Computed values

Q: What does PBEsol give for a sheet of CdSnSeTe (remark: doubtful: the smearing may have much effect on the result; without LO-TO splitting)?
A: The top optical phonon is 176 cm-1.